Simulation summary

* MgZnAl2As2Te2 (Pmc21), (010) surface: r2SCAN surface energy 0.27 J/m2